Calculated properties

We ran r2SCAN+rVV10 on SnSiTe3 (space group P-31m, #162) and found that its magnetic moment per atom is 0.00 μB/atom.